[r2SCAN + Boltzmann transport with a constant relaxation time] monoclinic Ni₃Te₂ (space group #11), r2SCAN-optimized geometry with lattice parameters b < a < c (remark: this method missed its lab check on Hall coefficients for a constant mean free path; a component's sign depends on the scattering that is assumed): direction-averaged ordinary low-field Hall coefficient R_H at 295 K (negative for electrons) = 1.97 ×10⁻¹⁰ m³/C
[RPBE] the Σ41 (910)[001] symmetric tilt grain boundary in fcc Ir (remark: not checked against measurements): work of separation = 3.79 J/m2
[DFT (LDA)] wurtzite Al0.75Sc0.25N with Ca on 8.33% of the cation sites and Zr on 8.33% of the cation sites, stress-free, one quasi-random Al28Sc12Zr4Ca4N48 cell: ε_⊥(0) relative to c at fixed strain = 10.51, static dielectric tensor component ε_33 at fixed strain = 15.85
[DFT-r2SCAN] additional Ru atom in porous low-k organosilicate (SiCOH) containing two CH3 groups for every three Si, Fermi energy at midgap (remark: not checked against measurements; the glass is a bond-switching model): q of the most stable charge state = 0.00 e